Calculated properties

Calculations on Ti4CN (P21/c, monoclinic) with r2SCAN yield a line resistivity at 8 nm linewidth and 300 K (square cross-section, r2SCAN with any spin-orbit coupling correction) of 44.9 uOhm cm, a τ_Drude (300 K, r2SCAN, SOC-corrected where applicable) of 13.5 fs, a ρ_ph(77 K) from Ziman's resistivity formula of 2.08 uOhm cm, a r2SCAN plasma energy including any spin-orbit correction of 3.50 eV, a relative increase in electron-phonon resistivity with temperature at 300 K in r²SCAN (spin-orbit correction included, if any) of 0.439 % per K and a resistivity anisotropy ρ_max/ρ_min (r2SCAN, with any spin-orbit correction) of 1.33. With r2SCAN, we obtain for intermetallic CaMg3Zn (P21/m, monoclinic) a line resistivity at 8 nm linewidth and 300 K (square cross-section, r2SCAN with any spin-orbit coupling correction) of 18.2 uOhm cm, a τ_Drude (300 K, r2SCAN, SOC-corrected where applicable) of 14.9 fs, a Ziman resistivity ρ_e-ph at T = 77 K (r²SCAN plus SOC correction, if any) of 2.17 uOhm cm, a r2SCAN plasma energy including any spin-orbit correction of 4.95 eV, a relative increase in electron-phonon resistivity with temperature at 300 K in r²SCAN (spin-orbit correction included, if any) of 0.361 % per K and a resistivity anisotropy ρ_max/ρ_min (r2SCAN, with any spin-orbit correction) of 1.97. Calculations on Ti4SiN3 (P63/mmc, hexagonal) with r2SCAN yield a line resistivity at 8 nm linewidth and 300 K (square cross-section, r2SCAN with any spin-orbit coupling correction) of 47.8 uOhm cm, a τ_Drude (300 K, r2SCAN, SOC-corrected where applicable) of 7.1 fs, a Ziman resistivity ρ_e-ph at T = 77 K (r²SCAN plus SOC correction, if any) of 2.96 uOhm cm, a r2SCAN plasma energy including any spin-orbit correction of 4.33 eV, a phonon-limited TCR at 300 K of 0.439 % per K and a resistivity anisotropy ρ_max/ρ_min (r2SCAN, with any spin-orbit correction) of 1.10. Calculations on scandium germanide (ScGe2) (Cmcm, orthorhombic) with r2SCAN yield a line resistivity at 8 nm linewidth and 300 K (square cross-section, r2SCAN with any spin-orbit coupling correction) of 24.4 uOhm cm, a τ_Drude(300 K) of 8.15 fs, a Ziman resistivity ρ_e-ph at T = 77 K (r²SCAN plus SOC correction, if any) of 2.95 uOhm cm, a Drude plasma frequency calculated with r2SCAN of 5.58 eV, a relative increase in electron-phonon resistivity with temperature at 300 K in r²SCAN (spin-orbit correction included, if any) of 0.363 % per K and a resistivity anisotropy ρ_max/ρ_min (r2SCAN, with any spin-orbit correction) of 2.43. Calculations on rubidium yttrium sulfide (RbY3S4) (P63/mmc, hexagonal) with r2SCAN yield a line resistivity at 8 nm linewidth and 300 K (square cross-section, r2SCAN with any spin-orbit coupling correction) of 73.6 uOhm cm, a τ_Drude (300 K, r2SCAN, SOC-corrected where applicable) of 5.2 fs, a Ziman resistivity ρ_e-ph at T = 77 K (r²SCAN plus SOC correction, if any) of 14.90 uOhm cm, a r2SCAN plasma energy including any spin-orbit correction of 3.35 eV, a relative increase in electron-phonon resistivity with temperature at 300 K in r²SCAN (spin-orbit correction included, if any) of 0.357 % per K and an electrical resistivity anisotropy ratio (max/min) of 8.47. Calculations on zirconium cadmium oxide (Zr3CdO) (Cmcm, orthorhombic) with r2SCAN yield a line resistivity at 8 nm linewidth and 300 K (square cross-section, r2SCAN with any spin-orbit coupling correction) of 33.4 uOhm cm, a τ_Drude (300 K, r2SCAN, SOC-corrected where applicable) of 9.2 fs, a Ziman resistivity ρ_e-ph at T = 77 K (r²SCAN plus SOC correction, if any) of 7.90 uOhm cm, a r2SCAN plasma energy including any spin-orbit correction of 3.20 eV, a phonon-limited TCR at 300 K of 0.370 % per K and a resistivity anisotropy ρ_max/ρ_min (r2SCAN, with any spin-orbit correction) of 4.60. Calculations on intermetallic Mg3Ga (Pm-3m, cubic) with r2SCAN yield a line resistivity at 8 nm linewidth and 300 K (square cross-section, r2SCAN with any spin-orbit coupling correction) of 18.7 uOhm cm, a τ_Drude (300 K, r2SCAN, SOC-corrected where applicable) of 9.9 fs, a Ziman resistivity ρ_e-ph at T = 77 K (r²SCAN plus SOC correction, if any) of 1.44 uOhm cm, a r2SCAN plasma energy including any spin-orbit correction of 7.81 eV, a relative increase in electron-phonon resistivity with temperature at 300 K in r²SCAN (spin-orbit correction included, if any) of 0.356 % per K and an electrical resistivity anisotropy ratio (max/min) of 1.00. Calculations on Sc5SeS5 (C2/m, monoclinic) with r2SCAN yield a line resistivity at 8 nm linewidth and 300 K (square cross-section, r2SCAN with any spin-orbit coupling correction) of 36.8 uOhm cm, a τ_Drude (300 K, r2SCAN, SOC-corrected where applicable) of 9.6 fs, a Ziman resistivity ρ_e-ph at T = 77 K (r²SCAN plus SOC correction, if any) of 3.68 uOhm cm, a r2SCAN plasma energy including any spin-orbit correction of 3.99 eV, a relative increase in electron-phonon resistivity with temperature at 300 K in r²SCAN (spin-orbit correction included, if any) of 0.381 % per K and a resistivity anisotropy ρ_max/ρ_min (r2SCAN, with any spin-orbit correction) of 1.75. With r2SCAN, we obtain for La2Cu2Ga (Immm) a line resistivity at 8 nm linewidth and 300 K (square cross-section, r2SCAN with any spin-orbit coupling correction) of 137.6 uOhm cm, a τ_Drude (300 K, r2SCAN, SOC-corrected where applicable) of 2.1 fs, a Ziman resistivity ρ_e-ph at T = 77 K (r²SCAN plus SOC correction, if any) of 39.50 uOhm cm, a r2SCAN plasma energy including any spin-orbit correction of 3.75 eV, a relative increase in electron-phonon resistivity with temperature at 300 K in r²SCAN (spin-orbit correction included, if any) of 0.338 % per K and an electrical resistivity anisotropy ratio (max/min) of 1.67. With r2SCAN, we obtain for intermetallic CoCuAl3 (P3m1, trigonal) (spin-orbit: if heavy) a line resistivity at 8 nm linewidth and 300 K (square cross-section, r2SCAN with any spin-orbit coupling correction) of 20.0 uOhm cm. Calculations on niobium germanide (Nb3Ge2) (P4/mbm, tetragonal) with r2SCAN yield a line resistivity at 8 nm linewidth and 300 K (square cross-section, r2SCAN with any spin-orbit coupling correction) of 64.9 uOhm cm, a τ_Drude(300 K) of 5.56 fs, a Ziman resistivity ρ_e-ph at T = 77 K (r²SCAN plus SOC correction, if any) of 10.15 uOhm cm, a Drude plasma frequency calculated with r2SCAN of 3.71 eV, a relative increase in electron-phonon resistivity with temperature at 300 K in r²SCAN (spin-orbit correction included, if any) of 0.361 % per K and a resistivity anisotropy ρ_max/ρ_min (r2SCAN, with any spin-orbit correction) of 2.55. With r2SCAN, we obtain for Zr6ON2 (Pnnm, orthorhombic) a line resistivity at 8 nm linewidth and 300 K (square cross-section, r2SCAN with any spin-orbit coupling correction) of 135.6 uOhm cm, a τ_Drude (300 K, r2SCAN, SOC-corrected where applicable) of 6.8 fs, a ρ_ph(77 K) from Ziman's resistivity formula of 15.98 uOhm cm, a r2SCAN plasma energy including any spin-orbit correction of 2.25 eV, a relative increase in electron-phonon resistivity with temperature at 300 K in r²SCAN (spin-orbit correction included, if any) of 0.399 % per K and a resistivity anisotropy ρ_max/ρ_min (r2SCAN, with any spin-orbit correction) of 2.04. Calculations on intermetallic NbCuAl (Amm2, orthorhombic) with r2SCAN yield a line resistivity at 8 nm linewidth and 300 K (square cross-section, r2SCAN with any spin-orbit coupling correction) of 62.4 uOhm cm, a τ_Drude (300 K, r2SCAN, SOC-corrected where applicable) of 16.1 fs, a Ziman resistivity ρ_e-ph at T = 77 K (r²SCAN plus SOC correction, if any) of 5.10 uOhm cm, a r2SCAN plasma energy including any spin-orbit correction of 2.74 eV, a relative increase in electron-phonon resistivity with temperature at 300 K in r²SCAN (spin-orbit correction included, if any) of 0.377 % per K and an electrical resistivity anisotropy ratio (max/min) of 1.13. With r2SCAN, we obtain for scandium zirconium nitride (Sc4ZrN5) (I4/m, tetragonal) (spin-orbit: if heavy) a line resistivity at 8 nm linewidth and 300 K (square cross-section, r2SCAN with any spin-orbit coupling correction) of 28.4 uOhm cm. With r2SCAN, we obtain for titanium niobium nitride (Ti4NbN4) (I4/m, tetragonal) a line resistivity at 8 nm linewidth and 300 K (square cross-section, r2SCAN with any spin-orbit coupling correction) of 44.9 uOhm cm, a τ_Drude (300 K, r2SCAN, SOC-corrected where applicable) of 9.1 fs, a Ziman resistivity ρ_e-ph at T = 77 K (r²SCAN plus SOC correction, if any) of 2.81 uOhm cm, a r2SCAN plasma energy including any spin-orbit correction of 3.73 eV, a relative increase in electron-phonon resistivity with temperature at 300 K in r²SCAN (spin-orbit correction included, if any) of 0.451 % per K and a resistivity anisotropy ρ_max/ρ_min (r2SCAN, with any spin-orbit correction) of 2.02. With r2SCAN, we obtain for scandium zirconium nitride (ScZrN2) (P4/mmm, tetragonal) a line resistivity at 8 nm linewidth and 300 K (square cross-section, r2SCAN with any spin-orbit coupling correction) of 19.8 uOhm cm, a τ_Drude (300 K, r2SCAN, SOC-corrected where applicable) of 10.3 fs, a ρ_ph(77 K) from Ziman's resistivity formula of 0.56 uOhm cm, a r2SCAN plasma energy including any spin-orbit correction of 6.65 eV, a relative increase in electron-phonon resistivity with temperature at 300 K in r²SCAN (spin-orbit correction included, if any) of 0.482 % per K and a resistivity anisotropy ρ_max/ρ_min (r2SCAN, with any spin-orbit correction) of 1.09.